Computed values

LaPdPb2 (space group Cmcm) by PBEsol => density of states within about 0.2 eV of the Fermi level 0.454 states/eV per atom
TaHfW2 (space group Fm-3m, cubic), keeping the TaNbW2 lattice by vdW-DF2 => density of states within about 0.2 eV of the Fermi level 1.171 states/eV per atom, mean Fermi velocity 5.567 10⁵ m/s, shear modulus (Hill average) 69.29 GPa, Young's modulus (Hill average) 188.4 GPa, elastic constant C11 306.2 GPa, elastic constant C12 182.2 GPa
B2 RuAl (space group Pm-3m, cubic), +0.8% (110) biaxial strain by PBEsol+SOC => density of states within about 0.2 eV of the Fermi level 0.784 states/eV per atom, mean Fermi velocity 5.523 10⁵ m/s
ordered Sn0.25Ge0.75S (space group Pmmm, orthorhombic) by HSE06 => density of states within about 0.2 eV of the Fermi level 0.011 states/eV per atom
Co2B (space group P63/mmc, hexagonal) by r²SCAN => density of states within about 0.2 eV of the Fermi level 0.385 states/eV per atom, spin polarisation near the Fermi level 5.05 %, shear modulus (Hill average) 116.8 GPa, Young's modulus (Hill average) 301.2 GPa, elastic constant C11 344.0 GPa, elastic constant C12 160.0 GPa
Au3Ni4Si (space group P4/mmm, tetragonal), 9 GPa by HLE17 => density of states within about 0.2 eV of the Fermi level 0.604 states/eV per atom
TaCo2 (space group Fd-3m, cubic), -1.5% (001) biaxial strain by PBEsol => density of states within about 0.2 eV of the Fermi level 1.395 states/eV per atom, spin polarisation near the Fermi level -14.77 %, largest spin moment on one atom 0.286 μB, energy relative to the unstrained cell 8.014 meV/atom, mean in-plane stress, positive in tension -7.061 GPa
ordered Ba0.5Sr0.5MgIn3 (space group C222, orthorhombic), -3% (001) biaxial strain by HSE06 => density of states within about 0.2 eV of the Fermi level 0.269 states/eV per atom, energy relative to the unstrained cell 15.29 meV/atom, mean in-plane stress, positive in tension -2.989 GPa
Ta2Ge (space group I4/mmm, tetragonal), keeping the Ta2Sn lattice by MS-B86bl => density of states within about 0.2 eV of the Fermi level 0.468 states/eV per atom, mean Fermi velocity 5.186 10⁵ m/s
Ir2Cu3Al3 (space group P3m1, trigonal), +1% (0001) biaxial strain by PBEsol => density of states within about 0.2 eV of the Fermi level 0.320 states/eV per atom, energy relative to the unstrained cell 2.509 meV/atom
Mg3Pd3P4 (space group P-43m, cubic) by r2SCAN+rVV10 (remark: doubtful) => density of states within about 0.2 eV of the Fermi level 0.469 states/eV per atom
CoFe3PdNi3 (space group Imm2, orthorhombic) by OFR2 => density of states within about 0.2 eV of the Fermi level 0.553 states/eV per atom, spin polarisation near the Fermi level -54.09 %, largest spin moment on one atom 2.866 μB
ZrMo2SiC4 (space group P3m1, trigonal) by TM => density of states within about 0.2 eV of the Fermi level 0.341 states/eV per atom
V5Se2 (space group I4/mmm) by r2SCAN+D3(BJ) => density of states within about 0.2 eV of the Fermi level 0.866 states/eV per atom
Mn6FeInO2 (space group Fm-3m, cubic), -1.2% (001) biaxial strain by PBEsol => density of states within about 0.2 eV of the Fermi level 0.724 states/eV per atom, spin polarisation near the Fermi level -16.29 %, largest spin moment on one atom 2.906 μB, energy relative to the unstrained cell 2.162 meV/atom, mean in-plane stress, positive in tension -2.108 GPa
BaPd2Cd (space group Pmmn, orthorhombic), keeping the BaPd2Ga lattice by r2SCAN+SOC => density of states within about 0.2 eV of the Fermi level 0.371 states/eV per atom
BaRu2Ga5 (space group Immm) by vdW-DF2 => density of states within about 0.2 eV of the Fermi level 0.569 states/eV per atom
PdSnBi (space group R-3m, rhombohedral) by rVV10 => density of states within about 0.2 eV of the Fermi level 0.540 states/eV per atom, shear modulus (Hill average) 7.27 GPa, Young's modulus (Hill average) 21.09 GPa, elastic constant C11 85.86 GPa, elastic constant C12 63.82 GPa, elastic constant C13 67.60 GPa
MnFe2Pt2Pd5 (space group P4mm, tetragonal) by r²SCAN => density of states within about 0.2 eV of the Fermi level 0.756 states/eV per atom, spin polarisation near the Fermi level -43.40 %, largest spin moment on one atom 4.022 μB
CoGe (space group F-43m, cubic) by r²SCAN => density of states within about 0.2 eV of the Fermi level 0.584 states/eV per atom, mean Fermi velocity 5.206 10⁵ m/s, energy relative to the C2/m structure 725.1 meV/atom
IrPd2 (space group I4/mmm, tetragonal) by r²SCAN => density of states within about 0.2 eV of the Fermi level 1.724 states/eV per atom, mean Fermi velocity 3.273 10⁵ m/s
TiCrP (space group P-62m), +0.8% biaxial strain in the (0001) plane by optB88-vdW => density of states within about 0.2 eV of the Fermi level 0.551 states/eV per atom
VPt3 (space group Pm-3m, cubic), +1% (001) biaxial strain by PBEsol => density of states within about 0.2 eV of the Fermi level 1.087 states/eV per atom, spin polarisation near the Fermi level 74.20 %, largest spin moment on one atom 1.397 μB, energy relative to the unstrained cell 3.308 meV/atom, mean in-plane stress, positive in tension 3.670 GPa [experiment: unstrained VPt3 (phase not stated): ordered moment 1 μB (for V, 1.7 K, atomically ordered)]
W4CuAgGa2 (space group Pm, monoclinic), -1.5% (001) biaxial strain by HSE06 => density of states within about 0.2 eV of the Fermi level 0.364 states/eV per atom, energy relative to the unstrained cell 8.017 meV/atom, mean in-plane stress, positive in tension -5.270 GPa
Pd2Pb (space group P63/mmc, hexagonal) by HSE06 => density of states within about 0.2 eV of the Fermi level 0.361 states/eV per atom
MoRu6 (space group C2/m, monoclinic), -0.8% (001) biaxial strain by r²SCAN => density of states within about 0.2 eV of the Fermi level 1.020 states/eV per atom, energy relative to the unstrained cell 3.079 meV/atom, mean in-plane stress, positive in tension -4.412 GPa
NaLi2WF6 (space group R-3) by r2SCAN+rVV10 (remark: doubtful: the average over energy may be far from the value at the Fermi level itself, and can even change the other way) => density of states within about 0.2 eV of the Fermi level 1.621 states/eV per atom
Zr4N3 (space group Cmmm, orthorhombic), +1.2% (001) biaxial strain by PBEsol => density of states within about 0.2 eV of the Fermi level 0.415 states/eV per atom, energy relative to the unstrained cell 4.768 meV/atom, mean in-plane stress, positive in tension 4.834 GPa
HfRhIn5 (space group P4/mmm, tetragonal), 2 GPa by vdW-DF-cx => density of states within about 0.2 eV of the Fermi level 0.405 states/eV per atom
BaRhIrSi2 (space group I-4m2, tetragonal) by SCAN+rVV10 => density of states within about 0.2 eV of the Fermi level 0.222 states/eV per atom
GdY2Ag3In3 (space group Amm2), -0.5% biaxial strain in the (001) plane by r²SCAN => density of states within about 0.2 eV of the Fermi level 0.400 states/eV per atom, spin polarisation near the Fermi level -6.69 %, largest spin moment on one atom 6.872 μB
rhombohedral BaBiO3, strained +1.2% in shear between [0001] and [11-20] by PBEsol => density of states within about 0.2 eV of the Fermi level 0.055 states/eV per atom, shear stress 0.274 GPa